Simulation summary

Within r2SCAN meta-GGA, Y4Ni2Ag (space group Cc) is found to have a shortest Y–Ni distance of 2.70 angstrom and a shortest Ni–Ag distance of 2.71 angstrom.

Rb2U3O8(TeO3)2 (space group P-1, no. 2) was studied in r2SCAN meta-GGA, where its shortest U–O distance equals 1.81 angstrom, its shortest Te–O distance equals 1.87 angstrom and its shortest Rb–O distance equals 2.89 angstrom.

Ba2Sr5Ca (space group Pbam, no. 55) was studied in r2SCAN meta-GGA, where its shortest Sr–Ca distance equals 4.12 angstrom, its shortest Ba–Ca distance equals 4.13 angstrom and its shortest Ba–Sr distance equals 4.20 angstrom.

ZrNi3Si2 (space group P6/mmm, no. 191) was studied in r2SCAN meta-GGA, where its shortest Ni–Si distance equals 2.31 angstrom and its shortest Zr–Si distance equals 2.87 angstrom.

CsYP4O12 (space group P21/c, no. 14) was studied in r2SCAN meta-GGA, where its shortest P–O distance equals 1.48 angstrom, its shortest Y–O distance equals 2.30 angstrom and its shortest Cs–O distance equals 3.08 angstrom.

Within r2SCAN meta-GGA, Sc3CuAl3Si2 (space group P-62m, no. 189) is found to have a shortest Cu–Al distance of 2.54 angstrom, a shortest Al–Si distance of 2.57 angstrom and a shortest Sc–Cu distance of 2.71 angstrom.

Na3LiBr4 (space group Cmmm, no. 65) was studied in r2SCAN+rVV10, where its shortest Li–Br distance equals 2.82 angstrom and its shortest Na–Br distance equals 2.90 angstrom.

Within r2SCAN+rVV10, Rb8I5Br3 (space group R-3m, no. 166) is found to have a shortest Rb–Br distance of 3.48 angstrom and a shortest Rb–I distance of 3.57 angstrom.